HSE06@PBE run on hexagonal tripotassium antimonide finished: calculated band gap = 0.95 eV [experiment: band gap = 1.1 eV (α)]